Simulation summary

We ran TASK on a Ge vacancy near the GeO2/Ge(001) interface (7.9 Å on the Ge side of interface 1, site bonded to 4 Ge atoms) (remark: one site in one model; one charge is only metastable; a nearby site is lower; a lower state of another sort isn't counted; not converged with the cell's size; the same calculation in HSE06 missed its lab check) and found that its transition level above valence band of Ge (-3/-4) is 0.95 eV.
We ran PBEsol on r²SCAN+rVV10 geometries on a shorted thin-film capacitor of wurtzite-structured Al0.67Sc0.33N(0001) with Ti-terminated TiN(111) as top and bottom electrodes (8 cation planes thick, ordered alloy with zigzag chains of the rarer cation, rock-salt TiN strained to fit the film, single domain, with 1/3 O added for each outermost cation at its top interface, polarized toward the top interface) (remark: not checked against measurements; the electrode is strained by up to 5.6%) and found that its out-of-plane electric field in the film (negative if it opposes the polarization) is 4.6 MV/cm.
We ran harmonic transition-state theory on optB88-vdW//rev-vdW-DF2 on the reaction SiI2N(C(CH3)(NCH3))(CH3)* → SiIN(C(CH3)(NCH3))(CH3)* + I* on Co/Si-terminated CoSi2(110) (remark: the same calculation in rev-vdW-DF2 missed its lab check on barriers) and found that its log10 of the forward rate constant in s⁻¹ (200 °C) is 9.4, its log10 of the forward rate constant in s⁻¹ (300 °C) is 10.0, its log10 of the forward rate constant in s⁻¹ (400 °C) is 10.3 and its log10 of the backward rate constant in s⁻¹ (300 °C, per site at unit coverages) is 9.0.
When a Ga atom (bonded to 4 O; to 5 O without the defect; 2.29 Å from the defect) at an O vacancy (charge +2; the missing O was bonded to 3 Ga; nearest metals Ga at 2.3 Å, Ga at 2.3 Å, Ga at 2.5 Å, Ga at 3.1 Å and Ga at 3.1 Å) in glassy Ga2O3 is calculated with DFT-r2SCAN (remark: such values missed their lab check; a learned potential made the glass), the quadrupole coupling C_Q of ⁷¹Ga is 30.4 MHz and the field-gradient asymmetry η is 0.60.
When the reactant complex of the gas-phase ligand exchange ScCl3 + Si(CH3)3(N(CH3)2) → Sc(N(CH3)2)Cl2 + SiCl(CH3)3 (singlet spin state) is calculated with r²SCAN-D4//ωB97X-D3(BJ) (remark: not checked against measurements), the enthalpy at 298 K relative to the separated reactants is -166.5 kJ/mol.
We ran r²SCAN+rVV10//rev-vdW-DF2 on the decomposition of H2O* to OH* + H* over silicon-terminated tetragonal WSi2(112) with preadsorbed oxygen (14.5 atoms/nm²) (1.24 nm² of surface per periodic cell) (remark: the same calculation in rev-vdW-DF2 missed its lab check on clean surfaces' barriers; the layer has a lower arrangement that the search missed; the surface itself rearranges; the layer rearranges into a higher form than its reference, and a lower one may exist; may include a further rebuilding of the surface; any barrier to entering the layer is left out; only an estimate, as no saddle converged) and found that its energy of the transition state relative to the gas-phase reactant is -0.10 eV.
We ran DFT (LDA) on an α-In2Se3-type monolayer of GaInS2Se (S-Ga-Se-In-S from the bottom) (the polar form is the one with its fourfold metal below, in the reversed form with its fourfold metal above, on the polar form's lattice) (remark: not checked against measurements) and found that its valence band maximum relative to the vacuum above is -5.474 eV and its conduction band minimum relative to the vacuum above is -4.485 eV.
We ran BEEF-vdW on rev-vdW-DF2 geometries on an ordered monolayer of the aminosilane C10H16F9NSi (O-H* + R-SiMe2(NMe2) → O-SiMe2R* + HNMe2, R = 1H,1H,2H,2H-perfluorohexyl) on hydroxylated α-Al2O3(0001) slab with 15.3 bridging OH per nm² of surface (remark: this kind of calculation missed its lab check) and found that its packing density with the lowest energy per molecule (out of 2.04, 2.56 and 3.41) is 2.04 molecules/nm².
We ran HSE06 ΔSCF on r²SCAN+rVV10 geometries on a surface Al atom (bonded to 3 N, and to Cl of the adsorbate; level with the adsorbate-free surface's top heavy atom) beside intact adsorbed SiHCl3 on bare AlN(10-10) surface (adsorbed at an areal density of 1.08/nm²) (remark: its lab check passed, but had no case like this; partly dissociated, with a bond stretched by over 18%; its calibration, in a metal, may not carry over; at best metastable, as a reacted form is lower) and found that its core-level Al 2p3/2 binding energy (from the vacuum level of the adsorbate-free surface, calibrated to one measured line) is 77.92 eV.
We ran r²SCAN ΔSCF on r²SCAN+rVV10 geometries on a Ga atom (bonded to 3 C, and to O of the surface) of intact adsorbed GaEt3 on (-111)-oriented monoclinic ZrO2 after surface hydroxylation (4.5 × 10¹⁴ OH/cm² in bridging sites) (adsorbed at an areal density of 0.75/nm²) (remark: its lab check passed, but had no case like this; its calibration, in a metal, may not carry over; a bond of the surface opens) and found that its core-level Ga 2p3/2 binding energy (from the vacuum level of the adsorbate-free surface, calibrated to one measured line) is 1120.61 eV.
We ran r²SCAN+rVV10 on the reaction Zn-O-H* + ZnEt2 → Zn-O-ZnEt* + C2H6 (next cycle's ligand exchange; following O-H* + ZnMe2 → O-ZnMe* + CH4 and then O-ZnMe* + H2O → O-Zn(OH)* + CH4; the grafted Zn is bonded to one O and one OH of the surface) on (101)-oriented alpha-cristobalite SiO2 with a silanol number of 4.9 OH/nm2 (all single silanols) (calculated in a cell of 1.63 square nanometers) (remark: the reference surface relaxed to a lower form; charges from the smooth valence density) and found that its Bader charge of the reacting O atom at the transition state is -1.21 e, its Bader charge of the reacting H atom at the transition state is 0.43 e, its Bader charge of the reacting Zn atom at the transition state is 0.94 e and its Bader charge of the reacting C atom at the transition state is -0.37 e.
When an O atom (in C5O5W; bonded to C; one of 3 alike) of the adsorbed product of the step W(CO)6 → W(CO)5* + CO* on clean (0001) surface of ruthenium (adsorbed at an areal density of 0.99/nm²) is calculated with r²SCAN+rVV10 (remark: the product may have lower forms), the bond length O-C is 1.14 Å and the height above the adsorbate-free surface's top heavy atom is 4.9 Å.
When the band of the antisymmetric Hf-O stretch of O bonded to three Hf (mixed with the antisymmetric Hf-O stretch of O bonded to two Hf; skeletal bend at Hf bonded to seven O; one mode per cell) at the reacting site after the step HfCl3* → HfCl2* + Cl* (earlier: HfCl4 dissociates at its bond to Cl) on clean (-111) surface of HfO2 in the monoclinic phase (cell covering 1.3 square nanometres) is calculated with rev-vdW-DF2 (remark: the product may have lower forms), the mean length of the stretching bonds is 2.054 Å.
When the elementary step SiHCl3* → SiHCl2* + Cl* on CoSi(100) (Co/Si termination) precovered with 1.9 cyclopentadienyl (Cp) per nm² (1.56 nm² of surface per periodic cell) is calculated with harmonic transition-state theory on rev-vdW-DF2 (remark: this method missed its lab check on clean surfaces' barriers; any barrier to entering the layer is left out; DFT didn't follow the whole path), the log10 of the reaction probability per collision from the gas (300 °C, if the layer doesn't block it) is -0.7.
When the ligand transfer F* + Sn(acac)2 → acac* + SnF(acac), which hands acac to a top Hf atom (originally bonded to 6 F) on amorphous-state HfOF2 (simulation cell with a 1.39 nm² cross-section parallel to the surface) is calculated with ωB97M-V//r²SCAN+rVV10 (remark: r2SCAN+rVV10 missed its lab check on barriers; a lower path may exist; a more strongly bound state lies off this path; one site of one small amorphous model), the overall barrier (largest rise from any state to a later one, desorption included) is 0.97 eV.
When the surface reaction N2H4* → NH2NH* + H* over Ir(111) in the presence of 3.1 adsorbed acac groups per nm² (1.61 nm² cell, acac: acetylacetonate) is calculated with optB88-vdW//rev-vdW-DF2 (remark: the same calculation in rev-vdW-DF2 missed its lab check on clean surfaces' barriers; the layer has a lower arrangement that the search missed; the barrier may be too high, as the path starts above the reactants' lowest state; the search may have missed a lower arrangement of the layer; any barrier to entering the layer is left out), the energy of the transition state relative to the gas-phase reactant is -0.44 eV.
When the reaction Rh(MeCp)(chd)* → Rh(MeCp)* + chd* on Rh(111) precovered with 1.3 (MeCp) per nm² (1.57 nm² cell, chd: 1,3-cyclohexadiene) is calculated with RPBE//rev-vdW-DF2 (remark: the barrier may be too high, as the path starts above the reactants' lowest state; the saddle is mainly another motion than the bond's breaking; the clean surface's value is doubtful), the energy of the transition state less that on the clean surface, both relative to the gas is 0.86 eV.
When the breaking of the Si-O bond in a cluster model of SiO2, Si(OSiH3)F2-OSiH3, on reaction with HF2⁻ in the aqueous phase (1 additional explicit water molecule(s), etchant 1 mol/L, associative pathway) is calculated with PBE0-D3(BJ)/SMD//B3LYP-D4 (remark: this method missed its lab check; with so few waters the separated reactants lie too high, so the etchant seems too reactive), the Gibbs energy of the reactant complex relative to the separated reactants (25 °C) is 26.4 kJ/mol, the Gibbs energy of the first transition state relative to the separated reactants (Si-F forms, 25 °C) is 29.3 kJ/mol, the Gibbs energy of the first intermediate relative to the separated reactants (adduct, 25 °C) is 7.5 kJ/mol, the Gibbs energy of the second transition state relative to the separated reactants (Si-O forms, 25 °C) is 35.9 kJ/mol, the Gibbs energy of the second intermediate relative to the separated reactants (adduct, 25 °C) is 37.1 kJ/mol and the Gibbs energy of the third transition state relative to the separated reactants (Si-O breaks and 2 H transfers, 25 °C) is 49.1 kJ/mol.
When an N atom (bonded to 3 Si, and to Ge of the surface) of intact adsorbed trisilylamine on p(2×2) asymmetric-dimer reconstruction of clean Ge(100) (adsorbed at an areal density of 0.78/nm²) is calculated with r²SCAN on r²SCAN+rVV10 geometries (remark: at best metastable, as a reacted form is lower), the Bader charge of N (ground state) is -2.23 e, the Bader charge of N (with the core hole, counting its charge) is -1.74 e and the adsorbate's gain of Bader electrons with the core hole (which overstates the charge transfer) is 0.32.
When a Ga atom (bonded to 4 O at 1.81 to 1.88 Å) (the lower in coupling of 2 such) in amorphous In-Ga oxide (In:Ga = 1:1) (defect-free, quenched sample 7) is calculated with HSE06 on r²SCAN geometries (remark: such values missed their lab check; a learned potential made the glass), the quadrupole coupling C_Q of ⁷¹Ga is 16.1 MHz.
When an adsorbed palladium cluster of 6 atoms on clean TaC(100) (lowest-energy structure found, unreacted with the surface) is calculated with RPBE (remark: the same calculation in r2SCAN+rVV10 missed its lab check; this method wrongly makes the bulk metal magnetic), the energy per atom relative to the bulk metal is 0.08 eV.
When an O atom (bonded to 2 Ga and 2 Zn; 2.84 Å from the defect) at an O vacancy (charge 0; the missing O was bonded to 1 Ga and 2 Zn; nearest metals Ga at 1.5 Å, Zn at 1.6 Å, Zn at 1.8 Å, Zn at 2.9 Å and Zn at 3.8 Å) in amorphous oxide of Ga and Zn in the atomic ratio 1:1 is calculated with DFT-r2SCAN (remark: such values missed their lab check; a learned potential made the glass), the quadrupole coupling C_Q of ¹⁷O is 3.00 MHz and the field-gradient asymmetry η is 0.64.
We ran rev-vdW-DF2 on H2 adsorbed on Mo(321) precovered with 2.4 acac per nm² (1.67 nm² cell, acac: acetylacetonate) (remark: this method missed its lab check on clean surfaces; it may split as it lands) and found that its adsorption energy (negative if bound) is -0.38 eV.
When gaseous SiH2(PH3) (name: dihydrido(phosphine)silicon) is calculated with CCSD(T)//ωB97X-D3(BJ) (remark: not checked against measurements), the adiabatic electron affinity (the anion is in loosely held pieces) is 0.27 eV and the anion vertical detachment energy (the anion is in loosely held pieces) is 1.15 eV.
We ran harmonic transition-state theory on RPBE//rev-vdW-DF2 on the reaction Cu(hfac)2* → Cu(hfac)* + hfac* on Al/Cu-terminated θ-CuAl2(101) (hfac: hexafluoroacetylacetonate) (remark: the program warned about an electronic state; it probably has a faster way to split; no saddle was found on the path; further bonds break past the saddle) and found that its log10 of the reaction probability per collision from the gas (300 °C) is 0.0.
We ran DFT-r2SCAN on an O atom (bonded to 4 In; 3.08 Å from the defect) at an O vacancy holding one H (charge +1; as H on metal; the missing O was bonded to 3 In and 1 Zn; nearest metals In at 1.8 Å, In at 2.0 Å, Zn at 2.2 Å, In at 2.4 Å and In at 3.4 Å) in amorphous oxide of In and Zn in the atomic ratio 5:1 (remark: such values missed their lab check; a learned potential made the glass; includes a lasting rearrangement of the glass; the sign means little, as η is near 1) and found that its quadrupole coupling C_Q of ¹⁷O is 1.90 MHz and its field-gradient asymmetry η is 0.94.
We ran a mean-field microkinetic model on RPBE//rev-vdW-DF2 (worse than guessing on published processes) on thermal-mode ALD of Ni2Al3, step 1 Ni(CO)4, step 2 AlH(CH3)2, on the Al-terminated Ni2Al3(10-11) growth surface (doses: 10 Pa for 2 s then 100 Pa for 10 s, with 5 s purges) (remark: this model missed its lab check; growth from the precursor alone may be false; the model has no sink for the precursor's carbon, so any that stays limits growth; the cycles deposit an excess of the co-reactant's metal, with solid C favoured; the co-reactant alone keeps depositing its own metal; not yet steady) and found that its net Al growth per cycle (300 °C) is 3300 atoms/nm² and its net Ni growth per cycle (300 °C) is 0.00 atoms/nm².
We ran r²SCAN+rVV10 on the etch step (*Si)2(*SiH)Si• + IF5(g) → (*Si)2(*SiH)SiF + IF4(g) (the dangling bond taking F from IF5) on Si(100)-(2×1), with one H on each dimer atom (1.18 nm² cell) (remark: this method missed its lab check on barriers; other bonds change too; semilocal DFT tends to lower or remove radicals' barriers) and found that its reverse barrier (from the adsorbed products) is 2.93 eV and its overall barrier (largest rise from any state to a later one, desorption included) is 1.36 eV.
When an Al atom occupying a Ga lattice site in zinc blende gallium(III) arsenide (charge state q = 0) is calculated with r²SCAN + T-matrix (remark: not checked against measurements), the lowest resonant phonon-scattering frequency (sharp or broad, from the scattering phase shifts) is 3.5 THz.
When the reaction TiF4* + H* → TiF3* + HF* on Si/Ti-terminated C54-TiSi2(131) (axes a < b < c) is calculated with RPBE//rev-vdW-DF2 (remark: this method puts whole depositions too far uphill), the reaction energy (each species adsorbed separately) is 0.45 eV.
We ran DFT-HSE06 on a Re atom occupying a Si lattice site in zinc blende SiGe (chemically ordered alloy, most stable configuration at every charge state) (remark: not checked against measurements) and found that its transition level above valence band (+1/0) is 0.04 eV, its pressure coefficient of the transition level's height above the valence band (+1/0) is -9 meV/GPa and its pressure coefficient of the transition level's depth below the conduction band (+1/0) is -8 meV/GPa.
We ran DFT-r2SCAN on helium interstitial at the 90-degree C-core basal-plane Shockley partial in carborundum (SiC) (space group P63mc) (4H polytype, Burgers vector 1/3⟨1-100⟩, line along ⟨11-20⟩, glide plane (0001), core structure: glide set, with the single-period reconstruction, one defect per 12.3 Å of line) and found that its distance from He to its nearest atom (in the bulk, charge 0) is 2.01 Å, its Löwdin charge of He (in the bulk, charge 0) is 0.11 e and its relaxation volume (in the bulk, charge 0) is 3.5 Å³.